Task: estimate the r2SCAN+rVV10 result for the reaction GeH2* → GeH* + H* (decomposition of an adsorbed fragment; the group's H moves to a surface Si atom that is bonded to its site) bridging neighbouring atoms of two dimers in one row (Si and Si) on otherwise clean silicon (001)-(2×1) surface (2.36 nm² supercell) (remark: not checked against measurements; a state with two lone dangling bonds may have a lower, spin-polarized form).
Answer: reaction energy ΔE -0.13 eV

Q: What does r2SCAN+rVV10//rev-vdW-DF2 give for the dissociation step *CC(CF3)O → *CF3CO + *C on the (211) facet of Ir (remark: not checked against measurements)?
A: The reaction energy relative to isolated adsorbed species, without coadsorbate interactions is -0.30 eV.